Task: estimate the DFT (r2SCAN) result for tetragonal ReTi2O6 in P42/mnm, #136.
Answer: density 6.60 g/cm³, energy above competing phases 103 meV/atom, cohesive energy 6.44 eV/atom and states at Fermi level 0.08 per eV per atom

Task: estimate the r2SCAN+U+rVV10 result for monoclinic MnInO5As in C2/c, #15.
Answer: density 5.17 g/cm³ and energy above competing phases 28 meV/atom

Task: estimate the r2SCAN+U result for Cu4VO4 in C2/m.
Answer: computed least direct gap 0.50 eV

Task: estimate the DFT (r2SCAN) result for Ni3Pt4 in I4/mmm.
Answer: magnetic moment 0.54 μB/atom

Task: estimate the DFT (r2SCAN) result for Zr3O in P63/mcm.
Answer: bulk modulus 133 GPa

Task: estimate the RPBE result for the (015) surface of Ta2Ru3 in Pnma.
Answer: adsorption energy of O by RPBE -1.99 eV

Q: What does DFT (r2SCAN) give for the (110) surface of Ti3CrSn8 in C2?
A: The surface energy is 0.85 J/m2.

Q: What does r2SCAN+DMFT at 600 K with a fixed double counting, paramagnetic give for orthorhombic Ni3Fe2Si3 in Cmcm, #63 (double counting: fixed, bands: r2scan, kelvin: 600)?
A: The paramagnet's gap by DMFT is 0.0 eV, the paramagnet's largest lasting local moment along one axis by DMFT is 1.07 μB and the largest instantaneous local moment along one axis by DMFT is 1.94 μB.

Task: estimate the r2SCAN+rVV10 result for Th2OsTe in R-3m.
Answer: formation energy -0.94 eV/atom

Task: estimate the r2SCAN+rVV10 result for monoclinic WTaAuTe5 in C2/m, #12.
Answer: formation energy -0.19 eV/atom

Q: What does r2SCAN with spin-orbit coupling, self-consistent give for D019 GaFe3?
A: The self-consistent anisotropy constant K in r2SCAN is -0.54 MJ/m³ and the self-consistent anisotropy energy per magnetic atom in r2SCAN is -0.055 meV.

Q: What does r2SCAN+U+rVV10 give for orthorhombic SnMnZn2O6 in Imma, #74?
A: The largest atomic moment is 2.58 μB, the magnetisation is 0.00 T and the lead of parallel spins over the best other order is -2 meV per magnetic atom.

Q: What does DFT (r2SCAN) give for orthorhombic Ga2InHf in Cmcm, #63?
A: The density is 9.20 g/cm³ and the states at Fermi level is 0.33 per eV per atom.

Task: estimate the r2SCAN+rVV10 result for TaNbGa2As6 in Cm (no spin).
Answer: density 6.85 g/cm³, cohesive energy 4.26 eV/atom and states at Fermi level 0.162 per eV per atom

Q: What does DFT (PBEsol) give for tetragonal CoLa3C3 (102) in P4/mmm, #123 (ISPIN = 1)?
A: The surface energy is 0.30 J/m2.

Task: estimate the DFT (r2SCAN) result for monoclinic RuV7Ba3CsAs8 in C2, #5 (remark: the magnetic order is undecided).
Answer: largest atomic moment 1.59 μB, magnetisation 0.00 T and size of the spin polarisation at Fermi level 0.00 %